Simulation summary

r2SCAN run on YbGaGe (P63/mmc) finished: mean atomic volume = 21 Å³ per atom
r2SCAN+rVV10 run on CsTl2I4 (I4/mmm) finished: calculated band gap = 0.9 eV
r2SCAN run on Rb2MnCoH6 (I4/mmm, #139) finished: ρ_calc = 3.83 g cm⁻³, energy relative to competing phases = 172 meV/atom, cohesive energy (E_coh) = 2.38 eV per atom, DOS(EF) = 0.19 per eV per atom
r2SCAN+U run on Li5V3Te7O30 (P1) (remark: the magnetic order is undecided) finished: largest atomic magnetic moment = 0.77 μB, magnetisation μ0M = 0.04 T
HSE06 run on calcium borohydride (P-42m, #111) finished: calculated band gap = 6.4 eV
r2SCAN run on Ce2ZrO6 (P2_1/m, #11) finished: ΔHf = -3.7 eV per atom
r2SCAN run on RaBaReO4 (P4/nmm) finished: calculated smallest direct gap = 1.44 eV
r2SCAN+U run on NaSrFeIrO6 (P21) finished: ΔHf = -1.8 eV per atom
r2SCAN run on CrRuOs (Ama2, #40) finished: largest atomic magnetic moment = 2.16 μB, magnetisation μ0M = 0.00 T, unsigned degree of spin polarisation at EF = 0.0 %, energy gain of the FM state over the most stable alternative spin configuration = -73 meV per magnetic atom
r2SCAN run on Mg4P2Te (Fd-3m) finished: magnetization M = 0.0 μB per atom
r2SCAN run on Eu3HF5 (Imm2) finished: ρ_calc = 6.31 g cm⁻³, energy relative to competing phases = 7 meV/atom, cohesive energy (E_coh) = 4.99 eV per atom
r2SCAN+U run on vanadium monoxide (C2/m, #12) finished: ρ_calc = 5.53 g cm⁻³ [measured: VO (rock-salt, Fm-3m): density 5.758 g/cm³ (287 K)]
HSEsol run on CuGaGeS4 (I-4, #82) finished: ΔHf = -0.6 eV per atom
r2SCAN run on TlAgOF2 (Pnma) finished: mean atomic volume = 15 Å³ per atom
HSE06 run on CsRbIn2F6 (R3, #146) finished: calculated band gap = 4.1 eV
LDA run on Na2DyScSe4 (R-3m, #166) finished: mean atomic volume = 23 Å³ per atom